With r2SCAN on HSE06 geometries, we obtain for a La-on-Hf substitution adjacent to a W-on-Hf substitution in HfZrO4 [No. 7] (polar orthorhombic phase, Hf and Zr in alternate (001) planes, charge -2, spin 3/2, about C1 symmetry, nucleus: Zr with 7 O at 2.08 to 2.22 Å, 3.43 Å from the atom with the most spin) (remark: hardly checked against measurements for such a metal; the isotropic part lacks core polarization; in a test radical the isotropic part was over 25% off the all-electron value) a ⁹¹Zr anisotropic hyperfine coupling constant b (A∥ = a + 2b) of -0.32 MHz.
With DD-PBE0 on HSE06 geometries, we obtain for Sc on Zr's site next to Ta on Zr's site in monoclinic ZrO2 [P21/c] (charge -1, spin 1/2, about C1 symmetry, nucleus: Zr with 7 O at 2.06 to 2.26 Å, 3.47 Å from the atom with the most spin) (remark: hardly checked against measurements for such a metal; the isotropic part lacks core polarization) a ⁹¹Zr anisotropic hyperfine coupling constant b (A∥ = a + 2b) of -0.58 MHz.
With DD-PBE0 on HSE06 geometries, we obtain for an oxygen–silicon divacancy in zircon (ZrSiO4) (charge -3, spin 1/2, about Cs symmetry, nucleus: Zr with 7 O at 2.14 to 2.30 Å, with the most spin) (remark: hardly checked against measurements for such a metal; the orbital term is left out, and may be large; the isotropic part lacks core polarization) a ⁹¹Zr anisotropic hyperfine coupling constant b (A∥ = a + 2b) of -20.3 MHz.
With DD-PBE0 on HSE06 geometries, we obtain for an Y-on-Hf substitution adjacent to a Zr-on-Hf substitution in baddeleyite-type HfO2 (charge +1, spin 1, about C1 symmetry, nucleus: Zr with 7 O at 2.00 to 2.27 Å, part of the defect, 3.65 Å from the atom with the most spin) (remark: the isotropic part lacks core polarization) a ⁹¹Zr anisotropic hyperfine coupling constant b (A∥ = a + 2b) of -0.07 MHz.
Calculations on Y on Al's site next to Zr on Al's site in alpha-Al2O3 [R-3c] (charge 0, spin 1/2, about C3 symmetry, nucleus: Zr with 6 O at 2.05 to 2.16 Å, part of the defect and with the most spin) with PBEsol on HSE06 geometries (remark: hardly checked against measurements for such a metal; the orbital term is left out, and may be large; the isotropic part lacks core polarization) yield a ⁹¹Zr anisotropic hyperfine coupling constant b (A∥ = a + 2b) of -18.1 MHz.
With DFT-HSE06, we obtain for a Ca-on-Ga substitution adjacent to a Zr-on-Ga substitution in β-Ga2O3 [No. 12] (charge +1, spin 1/2, on the Ga site with 6 O at a mean 2.00 Å and the Ga site with 6 O at a mean 2.00 Å, about C1 symmetry, nucleus: Zr with 6 O at 1.96 to 2.18 Å, part of the defect, 5.15 Å from the atom with the most spin) (remark: the isotropic part lacks core polarization) a ⁹¹Zr anisotropic hyperfine coupling constant b (A∥ = a + 2b) of -0.04 MHz.
Calculations on a Zr-on-In substitution adjacent to a F interstitial defect in cubic In2O3 (charge +1, spin 1/2, on the In site with 6 O at a mean 2.19 Å, about C1 symmetry, nucleus: Zr with 6 O at 2.08 to 2.19 Å and 1 F at 2.09 Å, part of the defect, 2.14 Å from the atom with the most spin) with PBEsol on HSE06 geometries (remark: a lower, rearranged state exists; the isotropic part lacks core polarization) yield a ⁹¹Zr anisotropic hyperfine coupling constant b (A∥ = a + 2b) of -0.71 MHz.